Calculated properties

According to HSE06, a (010)-oriented surface of BaBrHO in No. 62 (film thickness 8.6 Å) has a surface energy σ of 0.23 J/m². According to PBEsol, a (11-20)-oriented surface of Mg8Pt6Sc in No. 148 (film thickness 7.7 Å) has a surface energy σ of 1.44 J/m². According to PET-MAD-S 1.6+D3(BJ) (machine-learned potential), a nanosheet of Bi2SbScSe6 in No. 8 (1-layer) has an energy of cleavage of 0.34 J/m². According to HISS+SOC, a (010)-oriented surface of CdPb2SeTe2 in No. 44 (film thickness 12.4 Å) (remark: doubtful: this k-mesh is coarse for a metal) has an electron affinity (EA) of 4.02 eV. At the HSE06 level, a (100)-oriented surface of AlScTiZr in No. 129 (film thickness 8.3 Å) shows a theoretical band gap of 0.00 eV. According to PBEsol, a (10-10)-oriented surface of Al3Ga2Mg3Pd in No. 189 (film thickness 17.8 Å) has a surface energy σ of 1.08 J/m². According to rev-vdW-DF2, the neutral point defect N_C in C2MnN2S2 in No. 2 (supercell of 28 atoms) has a net spin magnetization integrated over the cell of 1 μ_B and a largest local spin magnetic moment μ_spin of 4.210 μ_B. At the HISS level, a (10-10) thin film of CrGe (thickness ≈ 12 Å, Ga substituted for the outermost Ge) shows a density of states within about 0.2 eV of the Fermi energy of 0.332 states/eV per atom. According to rMS-RPBEl, a (010)-oriented surface of AsLiRb2 in No. 63 (film thickness 8.2 Å) has an IP of 1.05 eV. According to PBEsol, Co4FeNi12Pt in No. 2 has a D_calc of 10.22 g cm⁻³, a mean NN distance of 2.430 Å, a unit-cell edge length a of 4.300 Å, a lattice parameter b of 6.551 Å, a lattice constant c of 7.421 Å and an average nearest-neighbor distance around Fe (CN = 12) of 2.473 Å. At the HSE12s level, the neutral point defect Zn_i in Ca2Pt4Sn3Zn in No. 115 (supercell of 30 atoms) shows a density of states within about 0.4 eV of the Fermi energy of 0.374 states/eV per atom. At the PBEsol level, the point defect Sn_Ta (site 3 of 3) in C6HfTa5 in No. 12 (1 out of 15) shows a substitution energy E_sub of 5.52 eV. According to PBEsol, FeGaPt2 in No. 139 has a formation energy from the elements of -0.39 eV/atom. At the HSE06 level, a (111)-oriented surface of Co8N in No. 225 (film thickness 12.3 Å) shows a theoretical band gap of 0.00 eV. At the r2SCAN level, the (010) surface of Cs2BaCd2Te4 in C2/m (7.1 Å film) shows an electron affinity (EA) of 2.57 eV. At the r2SCAN+rVV10 level, a (110)-oriented surface of CrW8 in No. 139 (film thickness 13.2 Å) shows a density of states within about 0.2 eV of the Fermi energy of 0.618 states/eV per atom.